First-principles data

a polar-face SiO₂/4H-SiC structure with one Si atom near the interface replaced by C (in the 4H-SiC, 0.8 Å away from interface 1 with SiO₂, Si face (0001)) was studied in DFT-r2SCAN (remark: one site in one model; the same calculation in HSE06 missed its lab check), where its Fermi level above the 4H-SiC VBM at which charge states 0 and -2 have equal formation energy equals 2.49 eV.